DFT results

With DFT-r2SCAN, we obtain for intermetallic MnPd2Pb (Fm-3m) a density of states within about 0.2 eV of the Fermi energy of 0.437 states/eV per atom, an avg. Fermi velocity vF of 7.316 10⁵ m/s, a spin polarisation in the vicinity of the Fermi level of 1.79 % and a maximum local spin moment of 4.375 μ_B.
Calculations on TaRu5Si4 (tantalum ruthenium silicide) (P4/mmm) (+1.5% biaxial strain in the (110) plane) with DFT (LDA) yield a density of states within about 0.2 eV of the Fermi energy of 0.379 states/eV per atom and a ⟨σ∥⟩ (tension positive) of 5.661 GPa.
With HSE12s+SOC, we obtain for Hf3C2F (P-3m1) (on the lattice of Hf3C2N) a density of states within about 0.2 eV of the Fermi energy of 0.223 states/eV per atom.
With DFT-HSE06, we obtain for Sn2Cd2SeTe3 (R3m) a density of states within about 0.2 eV of the Fermi energy of 0.102 states/eV per atom.